First-principles data

HfF4(100), ligand transfer F* + GaCl3 → Cl* + GaFCl2, which hands Cl to a top Hf atom (originally bonded to 6 F), 1.52 nm² cell | r²SCAN+rVV10 | Bader charge of the reacting Hf atom at the transition state 2.88 e | Bader charge of the reacting F atom at the transition state -0.75 e | Bader charge of the reacting Ga atom at the transition state 1.79 e | Bader charge of the reacting Cl atom at the transition state -0.61 e